1. YSi₂TaO₈ (space group #119): evGW0@PBEsol calculated smallest valence-to-conduction band gap at the same k-point 6.026 eV
2. In₃GaB₂Sb₆ (space group #156): PET-OMat-S+D3(BJ) (machine-learned potential) formation energy per atom 0.31 eV/atom